Simulation summary

Compound & Space group & Functional & Mean distance from the Nb site to its 8 nearest neighbours [Å] \\
\hline
intermetallic Y₄ZrNbZn₆ & #12 & r²SCAN & 2.971 \\